Si(111):F with one F on every top-layer Si atom, plus 1.7 adsorbed F per nm², reaction F(g) → F(surface), 1.15 nm² slab cell by RPBE//r2SCAN+rVV10 (remark: r2SCAN+rVV10 missed its lab check on metals; a rebuilt layer, which a real surface needn't reach) => mean differential reaction energy over the range from zero to this coverage -3.82 eV
CuBr(110) surface, reaction Cu(PMe3)* + Br* → Cu vacancy + CuBr(PMe3)(g) at a top Cu atom (originally bonded to 3 Br), 1.78 nm² slab cell by ωB97M-V//r2SCAN+rVV10 (remark: not checked against measurements; the whole slab distorted, so it may not be the real surface) => E_des of the etch product 2.09 eV
hydroxylated m-HfO2(001) at a bridging OH coverage of 7.6 nm⁻², N atom (bonded to N) of intact adsorbed N2O, adsorbate coverage of 0.95 per nm² by PBEsol ΔSCF on r2SCAN+rVV10 geometries (remark: its lab check passed, but had no case like this; less sure, as electrons probably drifted into a level that the hole pulls down) => N 1s binding energy (referenced to the vacuum level of the adsorbate-free surface, calibrated to one measured line) 407.22 eV
amorphous In-Ga-Zn oxide (In:Ga:Zn = 2:1:1), O atom (bonded to 2 Ga and 1 Zn; 2.98 Å from the defect) at two interstitial H from a split H2 (charge 0; as one H on metal and a hydroxyl; the metals nearest to either H are In at 1.7 Å, Zn at 2.5 Å, Ga at 2.6 Å, In at 2.6 Å and Ga at 3.0 Å) by r²SCAN (remark: such values missed their lab check; a learned potential made the glass; the structure isn't a minimum in HSE06) => ¹⁷O QCC (C_Q) 4.28 MHz, EFG asymmetry parameter η 0.14
β-Si3N4(0001) with 6.0 NH2/nm² and 6.0 NH/nm², band of the umbrella of CH3 bonded to C (2 modes per cell) at the reacting site after the step Ru(dmbd)(CO)3 → Ru(dmbd)(CO)2* + CO (dmbd = 2,3-dimethylbutadiene), 1.5 nm² per periodic cell by r2SCAN+rVV10 (remark: such values missed their lab check in r2SCAN+rVV10; the product may have lower forms) => ω_harm (lowest mode of the band) 1391 cm^-1, highest harmonic normal-mode frequency within the band 1399 cm^-1
amorphous In-Ga-Zn oxide (In:Ga:Zn = 1:3:2), Ga atom (neighbours O at 1.88, 1.90, 1.98, 1.99 and 2.08 Å; nearest metal Ga at 2.95 Å; 2.54 Å from the defect) at interstitial H (charge +1; as a hydroxyl; nearest metals Ga at 2.5 Å, Ga at 2.5 Å, Ga at 3.3 Å, Zn at 3.4 Å and Ga at 3.5 Å) by r²SCAN (remark: not checked against measurements; a learned potential made the glass; without the cell's charged background, about 0.2 eV higher per unit of positive charge; with the core hole its sign may differ) => initial-state gallium 1s core-electron binding energy minus its mean value in the film without defects 0.76 eV, defect-induced initial-state shift in the Ga 1s binding energy of the same atom 0.57 eV
zinc-blende gallium arsenide (space group F-43m), pair made of a Ga-on-As antisite defect and a Ga-on-As antisite defect, charge +1, spin 1/2, about Cs symmetry, nucleus: Ga with 2 As at 2.42 Å and 2 Ga at 2.43 to 2.63 Å, 2.63 Å from the atom with the most spin by PBEsol on HSE06 geometries (remark: the ground state is unsure) => site spin magnetisation (Voronoi-cell integration) 0.004 electrons
C-type yttrium oxide, Co on the Y site, charge +2, spin 3, on the Y site with 6 O at a mean 2.28 Å, about C1 symmetry, nucleus: O with 4 Y at 2.20 to 2.37 Å, 5.39 Å from the atom with the most spin by HSE06 (remark: a lower, rearranged state exists) => spin-up minus spin-down p occupation in the atom's PAW sphere 0.055 electrons
OH-terminated amorphous SiO2 (4.1 OH/nm²), reaction O-H* + O-Ni(iPr-amd)* → (O)2Ni* + HiPr-amd (later ligand exchange; following O-H* + Ni(iPr-amd)2 → O-Ni(iPr-amd)* + HiPr-amd; the grafted Ni is bonded to one O of the surface; iPr-amd = N,N'-diisopropylacetamidinato), in-plane supercell area 1.45 nm² by HSE06-D3(BJ)//r2SCAN+rVV10 (remark: not checked against measurements; may be largely strain; one patch of a glass that a learned potential made) => energy change of reaction, final state = separated products 2.26 eV, surface reaction energy excluding product desorption -0.47 eV, desorption energy of the volatile product 2.72 eV
MoO2I2* dissociation to MoO2I* + I* on Al/Mo(321) with 5.4 Al atoms/nm², slab cell with a surface area of 1.11 nm² by harmonic transition-state theory on optB88-vdW//rev-vdW-DF2 (remark: the same calculation in rev-vdW-DF2 missed its lab check on clean surfaces' barriers; may be too fast, as any rise to the separated fragments isn't counted) => log10 of the reaction probability per gas-surface collision at 300 °C 0.0
Rh(hfac)(CO)2* → Rh(CF3C(O)CC(CF3)O)(CO)2* + H* on Rh(211) with 11.2 B atoms nm⁻² preadsorbed, 1.78 nm² cell, hfac: hexafluoroacetylacetonate by optB88-vdW//rev-vdW-DF2 (remark: the same calculation in rev-vdW-DF2 missed its lab check on clean surfaces' barriers; the surface itself rearranges) => activation barrier relative to the adsorbed reactant 1.16 eV, apparent activation energy relative to the gas-phase reactant -2.09 eV
TaN (space group P-6m2), free-standing 3.05 nm thick (10-10) film, 24 atomic layers, unlike faces with the top one Ta-terminated by PBEsol on rescaled r2SCAN geometries (remark: this method missed its lab check on elements' work functions) => WF (avg. of top and bottom faces) 5.45 eV